Calculated properties

intermetallic NiAl (I4₁/amd), substitutional Ga on the Al site (Ga_{Al}), 1 in 18; r2SCAN; substitution energy E_sub 0.47 eV
ordered Mg₀.₅Hg₀.₂₅Zn₀.₂₅S (I-42m), (100) slab, 5.7 Å film; PBEsol; CBM depth below vacuum 3.89 eV
InTeS₂ (R-3m); PBEsol; average DOS within approximately ±0.2 eV of the Fermi level 0.331 states/eV per atom; average v_F 5.644 10⁵ m/s
intermetallic NbPd₂Al₃ (P4/mmm), (101) slab, 11.3 Å film; MS-PBEl; E_vac − E_F 4.35 eV
V3Al (P4/mmm), (110) surface, 6.5 Å film; LDA; E_vac − E_F 5.02 eV
vanadium sulfide V₃S₄ (P6₃/m); r2SCAN; average DOS within approximately ±0.4 eV of the Fermi level 0.510 states/eV per atom
δ-Pd₂Al₃, substitutional Ge on the Pd site (Ge_{Pd}), 3.57% Ge; r2SCAN+D3(BJ)-ATM; average DOS within approximately ±0.4 eV of the Fermi level 0.202 states/eV per atom
Ga3AlN4 (I-42m), neutral Ga-on-Al antisite, 32-atom cell; DD-RSH-CAM; theoretical max. energy gap near E_F 3.993 eV; theoretical energy of the lowest unoccupied state relative to the highest occupied state 3.993 eV [experimental value: Al0.25Ga0.75N (alloy, amorphous): optical gap 4.1 eV (film, from transmission cutoff near 300 nm, UV-visible transmission)]